Simulation summary

Calculations on an O atom (bonded to 2 In and 2 Zn; 3.76 Å from the defect) at an O vacancy (charge 0; the missing O was bonded to 1 In, 1 Ga and 1 Zn; nearest metals Ga at 1.8 Å, In at 2.1 Å, Zn at 2.4 Å, Ga at 2.8 Å and Ga at 3.2 Å) in amorphous-phase InGaZnO4 with r2SCAN (remark: not checked against measurements; a learned potential made the glass; it may ionize in a larger cell; with the core hole its sign may differ) yield an initial-state O 1s binding-energy shift (relative to its element's mean in the defect-free film) of 0.29 eV and an initial-state O 1s binding-energy shift (relative to the same atom without the defect) of 0.15 eV.